At the GW (G0W0 from r2SCAN) level, InAlO₃ (R3c, No. 161) ((0001)-plane biaxial strain: -1.5%) shows a theoretical band-gap energy of 4.7 eV. At the PBEsol level, PdAuP2 (P-3m1) (at 2 GPa) shows a theoretical band-gap energy of 0.0 eV. According to SCAN+rVV10, CaZrSeO₆ (P312, No. 149) ((11-20)-plane biaxial strain: -0.8%) has a theoretical band-gap energy of 2.6 eV. According to vdW-DF3-opt1, ordered Sn₀.₆Si₀.₄ (R-3m, No. 166) has a theoretical band-gap energy of 0.0 eV. According to HSE06, Pb₂Be₂S₃Se (R3m, No. 160) has a theoretical band-gap energy of 1.3 eV. According to HSE06, Ta₂WGe₂ (P4/mbm, No. 127) ((001)-plane biaxial strain: +3%) has a theoretical band-gap energy of 0.0 eV. According to HSEsol, HfTiGe₂O₈ (C2/m, No. 12) has a theoretical band-gap energy of 3.0 eV. At the HSE06 level, Ti₂SiGeO₈ (I-4m2, No. 119) (same cell size and shape as Hf₂SiGeO₈) shows a theoretical band-gap energy of 3.8 eV. At the HSE06 level, AlZn₂SbO₆ (R3, No. 146) shows a theoretical band-gap energy of 3.9 eV. According to N12, Pt2Si3 (P-4c2) (on the lattice of Co2Si3) has a theoretical band-gap energy of 0.0 eV. At the evGW@r2SCAN level, Cr₃As₂O₈ (P-1, No. 2) (remark: not the ground state) shows a theoretical band-gap energy of 4.2 eV. According to HISS, Y2OsNiGe4 (Amm2) has a theoretical band-gap energy of 0.0 eV. At the BEEF-vdW level, RbCuGe₂ (P4₂/mmc, No. 131) shows a theoretical band-gap energy of 0.8 eV. According to r²SCAN, KAgPtF₆ (P312, No. 149) ((0001)-plane biaxial strain: -2%) has a theoretical band-gap energy of 2.2 eV. At the HSE06 level, Mg2InN (R-3m) shows a theoretical band-gap energy of 0.0 eV. At the r²SCAN level, Hf₂Nb₂WC₅ (R3m, No. 160) (R3m ordering, 20% unlike pairs) shows a theoretical band-gap energy of 0.0 eV. At the M06-SX level, Bi₂Ge₃O₉ (P6₃/m, No. 176) ((0001)-plane biaxial strain: +1%) shows a theoretical band-gap energy of 4.9 eV. At the r²SCAN level, Al₃Te₂ (R-3m, No. 166) shows a theoretical band-gap energy of 0.0 eV. Experiment gives BaF2 (Fm-3m) at ambient pressure a band gap of 10.5 eV. At the TPSSh level, BaF2 (P63/mmc) (at 12 GPa) shows a theoretical band-gap energy of 7.0 eV. According to LDA, BaCdPCl (R3m, No. 160) (same cell size and shape as BaSrPCl) has a theoretical band-gap energy of 0.8 eV. According to HSE06, FeZn₂InN (P4/mmm, No. 123) (remark: not the ground state) has a theoretical band-gap energy of 0.0 eV. According to PBEsol, NbTa₃Co₇Cu (P3m1, No. 156) (sheared by +4.5% between the [1-100] and [0001] axes) has a theoretical band-gap energy of 0.0 eV. According to r²SCAN, Ta3Ir2PdGaAlIn (Pm) (+0.75% uniaxial strain along [001]) has a theoretical band-gap energy of 0.0 eV. At the r2SCAN+rVV10 level, SiCl4 (I-43m) (at 1.5 GPa) shows a theoretical band-gap energy of 6.2 eV.